trigonal CdMgSTe [P3m1, trigonal] by HSEsol -> softest optical mode frequency at q = 0 (negative if unstable) 40.07 1/cm
tetragonal InNiY2 [P4/mmm, tetragonal] by MACE-MPA-0 (machine-learned potential) -> softest optical mode frequency at q = 0 (negative if unstable) 80.11 1/cm